Simulation summary

## substitutional F at the O site in a-InGaZnO with In:Ga:Zn = 2:1:3, O site originally coordinated by two Zn at 1.94 and 1.97 Å and two In at 2.12 and 2.27 Å
HISS results
remark: a learned potential made the glass; not checked against measurements; one site in one model
reaction energy of filling the O vacancy (negative if favourable) (from ½F2, charge 0 when empty and +1 when filled, Fermi level at the conduction band minimum): -4.32 eV
reaction energy of filling the O vacancy (negative if favourable) (from ½F2, charge +2 when empty and +1 when filled, Fermi level at the conduction band minimum): -4.65 eV

## InF3(01-12), reaction In(hfac)* + 2 F* → In vacancy + InF2(hfac)(g) at a top In atom (originally bonded to 6 F), surface area of 1.17 nm² per cell
RPBE//r2SCAN+rVV10 results
remark: not checked against measurements
desorption energy of the etch product: 2.27 eV

## hcp Ru Σ7 (21-30)[0001] symmetric tilt GB with Al at the boundary, taking the place of ruthenium atoms, 3.28 solute atoms per square nanometre
r2SCAN + Landauer transport results
remark: this method missed its lab check on pure metals' clean boundaries; may not be converged
specific resistance added to the clean boundary's: 0.197 fΩ m²
specific resistance: 0.772 fΩ m²
mean electron reflection probability: 53.1 %
Landauer conductance per area: 0.6871 ×10¹⁵ S/m²

## surface reaction C2H5(ads) + O(ads) → CH3CH(ads) + OH(ads) on Mo(321)
optB88-vdW//rev-vdW-DF2 results
remark: not checked against measurements
reaction energy (each species adsorbed separately): 0.78 eV

## amorphous Al2O3 with 7.2 OH/nm², reaction O-H* + SiMe2(nOct)(NMe2) → O-SiMe2(nOct)* + HNMe2 (SiMe2(nOct)(NMe2) = (dimethylamino)dimethyl(octyl)silane), A = 2.22 nm² per cell
r2SCAN+rVV10 results
remark: one patch of a glass that a learned potential made; the slab has a lower form
Bader charge of the reacting O atom at the transition state: -1.70 e
Bader charge of the reacting H atom at the transition state: 0.48 e
Bader charge of the reacting Si atom at the transition state: 2.99 e
Bader charge of the reacting N atom at the transition state: -1.21 e

## Σ9 (111)/(-1-15)[1-10] asymmetric tilt grain boundary in CsCl-type RuAl
DFT (r2SCAN) results
remark: not checked against measurements
work of separation: 3.76 J/m²

## hydrogenated amorphous silicon (a-Si:H) containing 10% hydrogen (H12Si108 supercell), one CO2 molecule
transition-state theory on rev-vdW-DF2 on r2SCAN+rVV10 geometries results
remark: not checked against measurements; a learned potential made the glass; for the intact gas, which may also react with the glass; may be too low, as a cell with no path isn't counted; uncertain by an order of magnitude or more; a real film may be far more permeable
log10 of the permeability in mol/(m s Pa) (dilute gas, 25 °C, median from one cell): -41.1
log10 of the permeability in mol/(m s Pa) (dilute gas, 200 °C, median from one cell): -31.8
log10 of the permeability in mol/(m s Pa) (dilute gas, 400 °C, median from one cell): -27.0

## OH/H-terminated Si(100)-(2×1) (one of each per dimer, all OH on the same side of the dimer row), Cl atom (in Cl2MoO2; bonded to Mo; accepting an H bond from O; one of 2 alike) of reacted MoO2Cl2 (inserted into a surface Si-Si bond), 0.85 nm⁻² coverage
r2SCAN ΔSCF on r2SCAN+rVV10 geometries results
remark: not checked against measurements; other products may be lower
initial-state part of the Cl 2p3/2 shift (relative to Cl bonded to Mo in gaseous MoO2Cl2): -1.33 eV

## α-quartz silicon(IV) oxide [P3221], H–Mg defect pair (H_{i}–Mg_{Si}), net spin moment: 1 μB for charge -2, 0 μB for charge -3
HISS results
remark: one charge is never the lowest (negative U); the pair isn't bound at some charges; an unsure charge correction; this method missed its lab check
transition level above valence band (-2/-3): 7.05 eV
transition level below conduction band (-2/-3): 1.92 eV

## Pca2₁ HfO2 with 3.12% Ba on cation sites, compensated by vacancies on 1.56% of O sites, (111) thin film, in-plane biaxial strain +1%, one Hf31BaO63 quasirandom supercell, homogeneous ferroelectric switching with the path passing through the tetragonal polymorph
r2SCAN+rVV10 results
remark: this method missed its lab check; the tetragonal structure is distorted; real films switch at far lower fields
intrinsic coercive field from the path's steepest slope (forward): 19.8 MV/cm
intrinsic coercive field from the path's steepest slope (backward): 9.3 MV/cm

## gaseous CH3C(O)CHCO
ωB97M-V//ωB97X-D3(BJ) results
remark: not checked against measurements
adiabatic ionization energy: 9.48 eV

## aqueous cleavage of the Si-O bond of Si(OH)3-OCH3 (a cluster model of deposited SiO2) by water, 3 additional explicit water molecules, pure water, associative mechanism
r2SCAN-D4/SMD//B3LYP-D4 results
remark: this method missed its lab check
Gibbs energy barrier at 25 °C (largest rise from the reactants or any minimum reached first): 74.1 kJ/mol
log10 of the Eyring rate per bond in s⁻¹ (25 °C, in pure water): -0.2

## isolated neutral Cl–Cu atom pair, most stable electronic state found, E = 0 for the dissociated atoms
scalar-relativistic CCSD(T) results
remark: not checked against measurements
interaction energy (0.2 Å apart): 9320.4 eV
interaction energy (0.25 Å apart): 5811.8 eV
interaction energy (0.3 Å apart): 3760.6 eV
interaction energy (0.35 Å apart): 2518.1 eV
interaction energy (0.4 Å apart): 1755.5 eV
interaction energy (0.45 Å apart): 1272.3 eV

## heavily lutetium-doped ZnO (P63mc, 6.25% of the zinc replaced, 2.6×10²¹ dopant atoms/cm³), periodically doped with neutral impurities, r2SCAN cell parameters from before doping, excluding SOC
DFT (r2SCAN) results
remark: the same calculation in HSE06 missed its lab check
calculated change in the band gap (undoped host with as many electrons in jellium): -0.057 eV
rise of the absorption edge (undoped host with as many electrons in jellium): 1.958 eV
optical effective mass (undoped host with as many electrons in jellium): 0.583 m_e
unscreened plasma energy (undoped host with as many electrons in jellium): 2.50 eV

## O dangling bond (backed by one Si) near the interface of SiO2 on Si0.75Ge0.25(110) strained to Si, depth in a-SiO2 = 5.8 Å, relative to interface 1
hybrid DFT (HSE06) results
remark: one site in one model; one charge is only metastable; this method missed its lab check
transition level above valence band of Si0.75Ge0.25 (0/-1): -0.70 eV

## amorphous indium gallium zinc oxide with an atomic ratio of In:Ga:Zn = 3:1:2, H atom (neighbours Zn at 1.65 Å (which has 3 O), Zn at 1.72 Å (4 O); nearest O at 2.67 and 2.70 Å) at interstitial H (charge -1; as H on metal; nearest metals Zn at 1.7 Å, Zn at 1.7 Å, In at 3.0 Å, In at 3.2 Å and Ga at 3.3 Å)
DFT (r2SCAN) results
remark: such values missed their lab check, which had only other elements; a learned potential made the glass; the structure isn't a minimum in HSE06; usually not the lowest form at this charge; includes a lasting rearrangement of the glass
quadrupole coupling C_Q of ²H: 0.069 MHz
field-gradient asymmetry η: 0.27